Simulation summary

Q: What does DFT-r2SCAN give for polar Pca2₁ orthorhombic Hf0.5Zr0.5O2 ((101) film at +1% biaxial strain, one quasi-random Hf16Zr16O64 cell, uniform polarization reversal with the polar and spacer layers swapping roles) (remark: the same calculation in r2SCAN+rVV10 missed its lab check; another path to the same state is lower; real films switch at far lower fields)?
A: The homogeneous-switching coercive field from the path's steepest slope, forward is 13.9 MV/cm and the backward intrinsic coercive field (maximum-slope estimate from the switching path) is 13.5 MV/cm.

Q: What does CCSD(T)//ωB97X-D3(BJ) give for gas-phase OH⁺ formation via e⁻ + TaCl4(OH) → TaCl4 + OH⁺ + 2e⁻ (remark: not checked against measurements)?
A: The reaction threshold energy from thermochemistry at 0 K is 17.31 eV.

Task: estimate the r2SCAN + harmonic transition-state theory result for a Ge dangling bond back-bonded to three Ge atoms near the GeO2/Ge(111) interface (0.9 Å into the Ge from interface 2, total charge 0, reaction: Ge• + H2 → Ge-H + H) (remark: one path at one site in one model; the released atom ends up bonded, not free; only H's modes are counted; no tunnelling; not checked against measurements).
Answer: forward kinetic isotope effect, kH/kD, at 125 °C 4.8, forward kinetic isotope effect, kH/kD, at 400 °C 2.9, H/D KIE for the reverse step at 125 °C 4.1 and H/D KIE for the reverse step at 400 °C 2.2

Task: estimate the HISS result for an O vacancy with added 2 H near the interface of amorphous HfO2 on amorphous Al2O3 (0.1 Å into the amorphous Al2O3 from interface 1) (remark: one site in one model; a nearby site is lower; a lower state of another sort isn't counted; not checked against measurements).
Answer: Eb relative to 2 free H atoms (positive if bound), at fixed charge q = +1 4.41 eV